When an interstitial H atom paired with a Si monovacancy in beta-carborundum (3C polytype, charge 0, spin 3/2, about C3v symmetry, nucleus: H with 1 C at 1.10 Å, part of the defect, 2.54 Å from the atom with the most spin) is calculated with PBEsol on HSE06 geometries (remark: a state with opposed spins is lower; not HSE06's ground state), the isotropic ¹H hyperfine coupling a is 8.57 MHz, the axial ¹H hyperfine coupling b (A∥ = a + 2b) is 2.61 MHz and the net spin on the atom (in its Voronoi cell) is 0.094 electrons.

We ran PBEsol on HSE06 geometries on an interstitial H atom paired with a Zn monovacancy in indium gallium zinc oxide (No. 10) (Ga and Zn ordered in rows, charge 0, spin 1/2, about C1 symmetry, nucleus: H with 1 O at 0.98 Å, part of the defect, 2.29 Å from the atom with the most spin) (remark: this charge is never the stable one) and found that its isotropic ¹H hyperfine coupling a is -0.08 MHz, its axial ¹H hyperfine coupling b (A∥ = a + 2b) is 3.31 MHz and its net spin on the atom (in its Voronoi cell) is -0.002 electrons.